DFT results

| formula | symmetry | case | theory | result |
|---|---|---|---|---|
| Ga3AlP4 | P-43m, #215 | Ga-site Na (Na_Ga), an ordered alloy | DD-RSH-CAM | closest sodium–phosphorus distance, charge state -2 2.55 Å; displacement of Na from the lattice site in charge state -2 0.02 Å |
| InAlP2 | P-4m2, #115 | Al-site Na (Na_Al) | HSE06 hybrid DFT | closest sodium–phosphorus distance, charge state -1 2.64 Å; displacement of Na from the lattice site in charge state -1 0.23 Å; closest sodium–phosphorus distance, charge state -2 2.62 Å; displacement of Na from the lattice site in charge state -2 0.02 Å |